Simulation summary

H interstitial near the amorphous SiO₂/monolayer MoS₂ interface, 0.4 Å into the monolayer MoS2 from interface 1, bonded to 1 O at charge +1, bonded to 1 S at charge -1 | HSE06+D3(BJ) (remark: one site in one model; its depth differs with its charge; this method missed its lab check) | energy separation from the monolayer MoS₂ VBM up to the (+1/0) transition level: 1.55 eV | (+1/0) defect level below E_C of 1L MoS₂: 0.57 eV | (+1/0) charge transition level above the a-SiO₂ VBM: 4.24 eV | (+1/0) charge transition level below the CBM of amorphous SiO₂: 3.23 eV
an S vacancy near the interface of amorphous Al2O3 on monolayer MoS2, 1.5 Å into the monolayer MoS2 from interface 1 | r2SCAN+rVV10 (remark: one site in one model; one charge is only metastable; a broken-symmetry spin state; the same calculation in HSE06 missed its lab check) | energy separation from the monolayer MoS₂ VBM up to the (-1/-2) transition level: 1.83 eV